[r2SCAN] hexagonal V₂TiP₂S (P6₃/mmc): volume = 15.5 Å³/atom
[DD-RSH-CAM with spin-orbit coupling] chalcopyrite CaGeN₂: calculated excess of the least direct gap over the band gap by DD-RSH-CAM = 0.00 eV
[PBE] monoclinic Ho₄B₂O₉ (C2): density = 7.10 g/cm³, energy above competing phases = 37 meV/atom
[r2SCAN] hexagonal Zn₃Mg₆La (P6/mmm), no spin: formation energy = -0.03 eV/atom
[r2SCAN] tetragonal PbTl₄Se₃ (I4/mcm): formation energy = -0.48 eV/atom
[PBE] cubic BeB₅P₃ (P4̄3m): volume = 10.1 Å³/atom
[r2SCAN] orthorhombic CoVP (Pnma): largest atomic moment = 1.23 μB, magnetisation = 0.00 T, size of the spin polarisation at Fermi level = 0.0 %, lead of parallel spins over the best other order = -32.6 meV per magnetic atom
[r2SCAN] SrZn2 (Imma): shear modulus = 16 GPa, Young's modulus = 42 GPa
[PBE] rhombohedral Ta₂ScB₆ (R3̄m): volume = 9.3 Å³/atom
[r2SCAN] orthorhombic ZnNi₂V₄B₄ (Immm): volume = 9.7 Å³/atom
[r2SCAN] monoclinic Be₆B₂O₉ (P2₁): bulk modulus = 219 GPa
[r2SCAN] orthorhombic ZrAg₂Cs₂Te₄ (C222): electronic permittivity by r2SCAN = 5.70
[r2SCAN] Li11Co2N7 (P1): largest atomic moment = 0.06 μB, magnetisation = 0.00 T, lead of parallel spins over the best other order = 1 meV per magnetic atom
[r2SCAN] NaVH4 (P4/mmm): volume = 8.3 Å³/atom
[r2SCAN] tetragonal InPd₂Tm₂ (P4/mbm): volume = 21.1 Å³/atom
[r2SCAN] cubic Pt₂ZrSc (Fm3̄m): volume = 18.2 Å³/atom